Computed values

| Compound | Space group | Case | Theory | Result |
|---|---|---|---|---|
| RhPt2Zn4 | I4/mmm | neutral N interstitial, 28-atom cell | PBEsol | DOS within ~0.4 eV of E_F 0.312 states/eV per atom |
| tetragonal Zn3Pt4Mg | I4/mmm | Cd_Zn defect (next to 4 Mg and 8 Pt), 1-in-15 replacement | HSE06 | substitutional energy 0.6 eV |